Calculated properties

crystal	case	method	remark	result
dissociation of adsorbed CCHCHCHCHCC into adsorbed CHCHCHC and CHCC on the (101) surface of θ-CuAl$_2$, Al/Cu-terminated	-	r2SCAN+rVV10//rev-vdW-DF2	not checked against measurements; the surface itself rearranges	energy change of the surface reaction, each species adsorbed on its own 0.11 eV
α-AlF3(01-12) with one added AlF3 unit	reaction Al* + 3 F* + Hacnac(g) → AlF2(acnac)(g) + HF(g) (acnac = 4-iminopent-2-en-2-olate) at the added Al atom (originally bonded to 5 F), 1.92 nm² cell	rev-vdW-DF2//r2SCAN+rVV10	r2SCAN+rVV10 missed its lab check on which materials etch	overall reaction energy, normalised to the number of atoms removed 1.91 eV
ZrSiO$_4$ in the amorphous state	one N2 molecule, at one cell's bottleneck, in a ring of 3 Zr, 4 Si and 7 O atoms, centred 1.59 Å from the nearest atom of the undisturbed glass, closest contact N to O 2.41 Å	PBE0-D3(BJ) on r2SCAN+rVV10 geometries	not checked against measurements; a learned potential made the glass	permeation energy barrier ΔE$_{perm}$ (top of the easiest pathway through the glass, with the free gas as zero) 2.56 eV; diffusion energy barrier ΔE$_{diff}$ (top of the easiest pathway through the glass, with the lowest-energy site as zero) 2.73 eV
A-La$_2$O$_3$	complex of a substitutional Zr impurity at the La site and a substitutional Al impurity at the La site, charge +1, C1 but nearly Cs symmetry, local vibrational mode: the 4th highest of 4 found about its light atoms, mainly a stretch of O-Al	r2SCAN meta-GGA	its lab check passed, but had no case like this	harmonic wavenumber ν̃ 632 cm^-1; harmonic wavenumber after ¹⁶O → ¹⁸O isotopic substitution of one oxygen atom 1.81 Å from the defect's aluminum 616 cm^-1